First-principles data

compound, symmetry, system, functional, remark, work function [eV], measured
clinocervantite (antimony tetroxide), -, "(001)-oriented surface, slab thickness = 11.7 Å", PBE, -, 6.28, -
ZrTiInN(11-20) surface, P-6m2, slab thickness = 4.8 Å, PBE, -, 3.59, -
MnFeB8(110) surface, P2/m, slab thickness = 5.0 Å, r²SCAN, -, 5.09, -
NbAsP(100) surface, C2/m, slab thickness = 12.1 Å, PBE, -, 4.58, -
ReRu3, P63/mmc, "(0001) surface, 8.6 Å film", PBEsol, -, 5.09, -
VTaC2, R-3m, "(11-20) surface, 7.7 Å film", r²SCAN, -, 4.02, -
ThCoSi3, I4mm, "(100) surface, 6.2 Å film", r²SCAN+rVV10, -, 3.99, -
Mn3Ir(0001) surface, P63/mmc, slab thickness = 7.9 Å, PBE, doubtful, 4.81, -
NbW2S5Se, Cm, "isolated sheet, 1-layer", PBE+D3(BJ), doubtful, 5.72, -
Ti3MoCN(010) surface, Imm2, slab thickness = 4.2 Å, LDA, -, 3.76, -
D019 Mg3Sn(0001) surface, -, slab thickness = 7.7 Å, PBE, -, 3.30, -
hcp Pd, P63/mmc, "(0001) surface, 6.8 Å film", PBEsol, -, 5.46, "Pd (fcc (A1), Fm-3m): work function = 4.99 eV"
HfTaC2(110) surface, P4/mmm, slab thickness = 4.5 Å, PBEsol, -, 3.17, -
orthorhombic osmium diboride(100) surface, -, slab thickness = 7.2 Å, PBE, -, 5.10, -
La3SiI5(100) surface, P-1, slab thickness = 7.8 Å, PBEsol+D3, -, 3.34, -
Zr3Si2, -, "(100) thin film, ≈11 Å thick, Si → Ga substitution at the outermost Si sites", PBE, -, 3.66, -
TaWS4, Pmma, "sheet, 1 layer", PBE+D3(BJ), -, 5.81, -
MgAl(10-10) surface, R-3m, slab thickness = 10.5 Å, PBEsol, -, 3.67, -
HfSTe, P3m1, "isolated sheet, 1-layer", r²SCAN+rVV10+SOC, -, 4.68, -
NiCuSe2S2(110) surface, P2/m, slab thickness = 8.7 Å, LDA, -, 5.04, -
NbSnS4, -, isolated sheet, LDA, -, 5.95, -
MgCdZn2O4(010) surface, Amm2, slab thickness = 4.0 Å, r²SCAN, -, 5.76, -
TiRuO4, Cmmm, "(010) surface, 10.0 Å film", PBE, -, 5.69, -
LaNiZn(10-10) surface, P-62m, slab thickness = 12.6 Å, PBE, -, 2.72, -